* β-Si3N4(0001) with respective NH2 and NH surface densities of 6.0 and 6.0 nm⁻², reaction N-H* + SiH3Cl → N-SiH3* + HCl (first ligand exchange), simulation cell of area 1.50 nm²: HSE06-D3(BJ)//r2SCAN+rVV10 with a ωB97M-V cluster correction (remark: not checked against measurements) reactant Ead (negative for exothermic adsorption) -0.55 eV, overall reaction energy ΔE (isolated reactants → isolated products) 0.12 eV, reaction energy from isolated reactants to adsorbed products (before desorption) -0.13 eV, desorption energy of the gas-phase product 0.24 eV
* sixfold-coordinated site on the α-AlF3 (01-12) surface, ligand transfer F* + SiCl(CH3)3 → Cl* + SiF(CH3)3, which hands Cl to a top Al atom (originally bonded to 6 F), cell area 1.92 nm²: r2SCAN+rVV10 (remark: not checked against measurements) binding energy of the reactant on the surface before reaction (negative if bound) -1.15 eV, reaction energy from the separated reactants to the adsorbed products, before desorption -0.79 eV, reaction energy from the separated reactants to the separated products, in the surface's lowest form found -0.04 eV
* Cl-covered Ge(001)-2×1, reaction SiH2(g) + Cl* → SiH2Cl* (insertion in a surface bond) at a surface Sn atom next to Ge, 2.56 nm² cell: r2SCAN+rVV10 (remark: not checked against measurements; a structure isn't fully relaxed) pre-reaction adsorption energy, negative when bound -1.89 eV, reaction energy ΔE, separated reactants → product -3.29 eV
* α-cristobalite SiO2(101) with 4.9 single silanols per nm², reaction O-WF5* + AcOH → O-WF4(OAc)* + HF (co-reactant's ligand exchange; following O-H* + WF6 → O-WF5* + HF; the grafted W is bonded to one O of the surface), 1.63 nm² cell: r2SCAN+rVV10 (remark: not checked against measurements) reactant Ead (negative for exothermic adsorption) -0.97 eV, overall reaction energy ΔE (isolated reactants → isolated products) 0.22 eV, final-state energy with the by-product desorbed, referenced to the isolated reactants (best site found) 0.04 eV, reaction energy from isolated reactants to adsorbed products (before desorption) -0.39 eV, desorption energy of the gas-phase product 0.61 eV
* LiF (100), ligand transfer F* + SiHCl3 → Cl* + SiHFCl2, which hands Cl to a top Li atom (originally bonded to 5 F), cell area 1.18 nm²: rev-vdW-DF2//r2SCAN+rVV10 (remark: not checked against measurements) binding energy of the reactant on the surface before reaction (negative if bound) -0.28 eV, overall reaction energy, separated reactants to separated products -0.10 eV, reaction energy from the separated reactants to the adsorbed products, before desorption -0.43 eV, product desorption energy 0.33 eV
* ZnF2 (110), ligand transfer F* + AlCl3 → Cl* + AlFCl2, which hands Cl to a top Zn atom (originally bonded to 5 F), cell area 1.65 nm²: RPBE//r2SCAN+rVV10 (remark: not checked against measurements) binding energy of the reactant on the surface before reaction (negative if bound) -1.06 eV, overall reaction energy, separated reactants to separated products -0.29 eV
* Ge(100)-(2×1), with one H on each dimer atom, reaction Ge-H* + SiCl4 → Ge-Cl* + SiHCl3 (ligand's swap with surface hydrogen), 1.28 nm² cell: rev-vdW-DF2//r2SCAN+rVV10 (remark: not checked against measurements) pre-reaction adsorption energy, negative when bound -0.29 eV, reaction energy ΔE, separated reactants → separated products -0.01 eV, reaction energy from separated reactants to adsorbed products, before desorption -0.27 eV, desorption energy of the gaseous product 0.27 eV
* Si0.5Ge0.5(100)-(2×1):Cl (one Cl per dimer atom), etch step Cl2(g) → Cl (held as an anion, near the surface but with no covalent bond to it) + Cl (on a further Ge and a further Si), with the surface's Ge-Si parted (the first reaction of Cl2 near the Si-Ge back bond of (*Ge)2(*GeCl)SiCl), near the site: one Ge that starts bonded to Si at 2.38, Ge at 2.44, Ge at 2.44 and Ge at 2.45 Å, 1.22 nm² cell: HSE06-D3(BJ)//r2SCAN+rVV10 (remark: not checked against measurements; one random arrangement of the alloy) initial-state adsorption energy Ead (negative for binding) -0.21 eV, ΔE (separated reactants → product) -0.05 eV